interstitial O near the interface of SiO2 on Si(111), 5.6 Å into the amorphous SiO2 from interface 2, bonded to 2 Si at charge 0, bonded to 2 Si at charge -2 by TASK (remark: one site in one model; shallow levels aren't counted; the defect moves or rebonds away from this site; its depth differs with its charge) → charge state of lowest formation energy over the whole Si band gap -2 e